hexagonal BaAuGe (barium gold germanide) (P6_3/mmc) by DFT (PBEsol) → resistivity times mean free path, ρλ (along c) 51.63 10⁻¹⁶ Ω m²